First-principles data

gaseous GeCl3(OSiMe3) (name: trichloro(trimethylsiloxy)germane) was studied in G0W0@ωB97X-D3(BJ)//ωB97X-D3(BJ) (remark: not checked against measurements), where its IE of occupied level 12, numbered from the top with degenerate levels merged equals 22.4 eV, its IE of occupied level 13, numbered from the top with degenerate levels merged equals 23.2 eV, its IE of occupied level 14, numbered from the top with degenerate levels merged equals 25.3 eV, its IE of occupied level 15, numbered from the top with degenerate levels merged equals 26.4 eV and its IE of occupied level 16, numbered from the top with degenerate levels merged equals 30.6 eV.

Within G0W0@ωB97X-D3(BJ)//ωB97X-D3(BJ), gaseous Se(SiMe3)F (name: fluoro(trimethylsilyl)selenium) (remark: not checked against measurements) is found to have an IE of occupied level 12, numbered from the top with degenerate levels merged of 21.7 eV, an IE of occupied level 13, numbered from the top with degenerate levels merged of 22.5 eV, an IE of occupied level 14, numbered from the top with degenerate levels merged of 23.5 eV and an IE of occupied level 15, numbered from the top with degenerate levels merged of 35.8 eV.

Within G0W0@ωB97X-D3(BJ)//ωB97X-D3(BJ), gaseous SiMe3(nPr) (name: trimethyl(propyl)silane) (remark: not checked against measurements) is found to have an IE of occupied level 12, numbered from the top with degenerate levels merged of 21.9 eV, an IE of occupied level 13, numbered from the top with degenerate levels merged of 23.0 eV and an IE of occupied level 14, numbered from the top with degenerate levels merged of 24.7 eV.